* RuN2 (Pnnm): DFT (r2SCAN) formation energy 0.26 eV/atom
* antiperovskite Mn3CuN (Pm-3m): DFT (r2SCAN) formation energy -0.32 eV/atom